First-principles data

We ran r²SCAN+rVV10 on Mn replacing Ti at the bilayer graphene/C54 TiSi2(001) coincidence interface (one solute atom per 0.59 nm², matched at 1:4 surface cells, rotated by 0.1°, graphene strained by -2.8% and -3.4%, with a the shortest axis and c the longest) (remark: the same calculation in r2SCAN missed its lab check; an idealized interface, with no sites tried inside the graphene; the fracture surfaces are metastable) and found that its free-surface minus interface segregation energy per solute atom (Rice-Wang, negative = embrittling), with the solute on the TiSi2 fracture surface is -0.41 eV and its solute-induced change in the work of separation per unit area, with the solute left on the TiSi2 fracture surface is -0.11 J/m². When Ti substituting for Ru at the RuAl(110)/Ta-terminated WC-type TaN(0001) coincidence interface (one solute atom per 1.51 nm², matched at 6:10 surface cells, rotated by 24.7°, TaN strained by 1.6% and -0.5%) is calculated with DFT-PBEsol (remark: the same calculation in r2SCAN missed its lab check; an idealized interface, with no sites tried inside the TaN; the conductor would break within itself first), the free-surface minus interface segregation energy per solute atom (Rice-Wang, negative = embrittling), with the solute on the RuAl fracture surface is -0.97 eV.